W in Im-3m, dilute Zn solute
functional: r2SCAN meta-GGA
remark: it replaces W
solution energy E_sol (elemental solute reference): 1.16 eV
enthalpy of dissolution per solute atom at saturation: 1.16 eV
volume change of the host lattice: -1.7 Å³ per solute atom
vacancy–solute binding energy at the most strongly binding neighbor site: 0.32 eV

SrTiO3 (strontium titanium oxide) in P4mm, Ti vacancy (V_{Ti})
functional: r2SCAN with HSE06 band edges
remark: further charges may be stable; By its imaginary polar vibration the perfect crystal would distort at 0 K, and these numbers are for the undistorted form
no. of unpaired electrons for defect charge +2: 0.00
no. of unpaired electrons for defect charge +1: 1
no. of unpaired electrons for defect charge -4: 0.00

α2-ZnAu3, (Au_Zn + Zn_Au) defect complex, charge: 0
functional: r2SCAN meta-GGA
antisite pair formation energy (nearby sites): 0.38 eV

ordered In0.75Ga0.25Sb (101) surface in I-42m, terminated by a half layer of Sb, with In beneath
functional: r2SCAN+rVV10
average surface energy: 0.69 J/m²
directionally averaged mean tensile surface stress f: 1.1 N/m